TiTaInC in P-3m1 was studied in r2SCAN, where its computed energy gap including spin-orbit interaction equals 0.00 eV.

Within r2SCAN, AuSn4 in I41/a is found to have a computed energy gap including spin-orbit interaction of 0.00 eV.

Within r2SCAN+rVV10, monoclinic Sr2PtBi2 in C2/m is found to have a computed energy gap including spin-orbit interaction of 0.00 eV.

monoclinic Ca2PdSb2 in C2/m was studied in HSE06, where its computed energy gap including spin-orbit interaction equals 0.00 eV.

tetragonal Ni3IrPt4 in I4/mmm was studied in r2SCAN, where its computed energy gap including spin-orbit interaction equals 0.00 eV.

Within HSE06, orthorhombic YScSb2 in Pmmn is found to have a computed energy gap including spin-orbit interaction of 0.00 eV.

Within HSE06, HgGeSe in P21/m is found to have a computed energy gap including spin-orbit interaction of 0.00 eV.

monoclinic Y5BiTe5 in C2/m was studied in HSE06, where its computed energy gap including spin-orbit interaction equals 0.00 eV.

Within HSE06, trigonal Na2IrN in P-3m1 is found to have a computed energy gap including spin-orbit interaction of 0.00 eV.

Within HSE06, orthorhombic BaSbAs in Amm2 is found to have a computed energy gap including spin-orbit interaction of 0.00 eV.

Within HSE06, cubic Sr2TaNbO6 in Fm-3m is found to have a computed energy gap including spin-orbit interaction of 0.00 eV.

Within HSE06, monoclinic TiTeSe in C2/m is found to have a computed energy gap including spin-orbit interaction of 0.00 eV.

Within HSE06, tetragonal IrPdP in P4/nmm is found to have a computed energy gap including spin-orbit interaction of 0.00 eV.

Within r2SCAN, monoclinic Ti8Bi2Te in C2/m is found to have a computed energy gap including spin-orbit interaction of 0.00 eV.

Within r2SCAN, rhombohedral SrHfP2 in R-3m is found to have a computed energy gap including spin-orbit interaction of 0.00 eV.

monoclinic TaNb3N in P2/m was studied in r2SCAN, where its computed energy gap including spin-orbit interaction equals 0.00 eV.